compound & space group & method & result \\
\hline
Ta2Mn2Co3NiSb4 & C2 & r²SCAN & largest atomic moment 4.01 μB; magnetisation 0.51 T; size of the spin polarisation at Fermi level 100 %; lead of parallel spins over the best other order 56 meV per magnetic atom \\
tetragonal FNV & P4/mmm & r²SCAN & largest atomic moment 0.83 μB; magnetisation 0.32 T; size of the spin polarisation at Fermi level 81 %; lead of parallel spins over the best other order 8 meV per magnetic atom \\
rhombohedral Ba$_{5}$I$_{2}$O$_{9}$Ru$_{2}$ & R-3m & r2SCAN+rVV10 & largest atomic moment 1.39 μB; magnetisation 0.00 T; lead of parallel spins over the best other order -81 meV per magnetic atom \\
tetragonal Al$_{3}$BiTi$_{4}$ & P4/nmm & r2SCAN+rVV10 & largest atomic moment 0.99 μB; magnetisation 0.00 T; size of the spin polarisation at Fermi level 0.00 %; lead of parallel spins over the best other order -11 meV per magnetic atom \\
cubic CoGaSc$_{2}$ & Fm-3m & r²SCAN & largest atomic moment 1.67 μB; magnetisation 0.00 T; size of the spin polarisation at Fermi level 0.00 %; lead of parallel spins over the best other order -14 meV per magnetic atom \\
triclinic ClCu$_{2}$O$_{4}$Ta & P-1 & r2SCAN+U+rVV10 & largest atomic moment 0.69 μB; magnetisation 0.00 T; lead of parallel spins over the best other order -10.1 meV per magnetic atom \\
La7Ni8ScO16(O2)8 & P1 & r2SCAN+U & largest atomic moment 0.95 μB; magnetisation 0.00 T; lead of parallel spins over the best other order -5.1 meV per magnetic atom \\
monoclinic Co$_{2}$LiO$_{4}$ & P2/m & r²SCAN & largest atomic moment 0.70 μB; magnetisation 0.00 T; size of the spin polarisation at Fermi level 0.00 %; lead of parallel spins over the best other order -13.5 meV per magnetic atom \\